Simulation summary

We ran DFT-r2SCAN on a neutral Ba-on-Ir antisite in BaIr2Ga9 [P6/mmm] (24-atom cell, from the pure elements) and found that its formation enthalpy is 10.3 eV.
We ran PET-OMat-S+D3(BJ) (machine-learned potential) on a Ge substitutional on Mg in zinc-blende MgSe [F-43m] (1 in 27) and found that its ΔE_sub is 2.8 eV.
We ran PBEsol+D3(BJ) on Au3In4Sn2 [I-4m2] (remark: doubtful: it includes the strain energy of another functional's geometry) and found that its E_form is -0.2 eV atom⁻¹.
When a neutral S vacancy (site 5 of 6) in a sheet of Sb3AsS6 (40-atom cell, from the pure elements) is calculated with MS-B86bl (remark: doubtful: it includes the strain energy of another functional's geometry), the formation enthalpy is 1.0 eV.
We ran AM05 on a (100) slab of CaMgGa3 [I-4m2] (6.3 Å film) (remark: doubtful: it includes the strain energy of another functional's geometry) and found that its γ_surf is 1.0 J/m².
We ran DFT-r2SCAN on a neutral Al monovacancy in Ag7Al [Fm-3m] (32-atom cell) and found that its average nearest-neighbor outward relaxation at the defect site is -0.012 Å and its largest displacement of a host atom is 0.012 Å.
When a P substitutional on Se (6-fold site) in K2PbZrSe4 [P2/m] (1 in 16) is calculated with DFT-r2SCAN, the a is 7.377 Å, the cell parameter along the b axis is 4.131 Å, the c is 7.899 Å, the average distance from the dopant site to its 6 nearest neighbors is 3.012 Å and the relative variation of the volume per atom is -0.977 %.
We ran SevenNet-0 (machine-learned potential) on the (100) surface of MoIr2Co [I4/mmm] (7.6 Å film) and found that its γ_surf is 2.6 J/m².
When a Br substitutional on O in NiRh2O4 [I4_1/amd] (1 in 16) is calculated with SOGGA, the mean density of states in a window of roughly ±0.4 eV centred on EF is 0.558 states/eV per atom, the electron spin polarization in an energy window around EF is -64.37 %, the total magnetic moment per cell is 7.002 μB and the maximum atom-resolved spin moment is 1.261 μB.
We ran mBEEF on the (100) surface of TiNbSi4 [C2/m] (20.4 Å film) and found that its electron work function is 4.4 eV.
When a (101) slab of MoSi2-type Au2Al (15.6 Å film) is calculated with HISS (remark: doubtful: it includes the strain energy of another functional's geometry), the γ_surf is 1.3 J/m².
When MnHfAs2O8 [I-4m2] is calculated with DFT-HSE06 (remark: not the ground state), the a is 6.774 Å and the c is 6.122 Å.
When Cr8Co [I4/mmm] is calculated with MEAM (force field), the K0 is 188 GPa.
We ran vdW-DF-cx on a (100) slab of IrPd3 [I4/mmm] (3.9 Å film) and found that its mean density of states in a window of roughly ±0.2 eV centred on EF is 2.126 states/eV per atom.
We ran optPBE-vdW on SrAu2AgZn2 [P-3m1] (remark: doubtful: it includes the strain energy of another functional's geometry) and found that its E_form is -0.4 eV atom⁻¹.
When Al substituting for Ge (site 3 of 6) in SnGe5 [P-4m2] (1 in 20) is calculated with SG4, the ΔE_sub is 0.4 eV.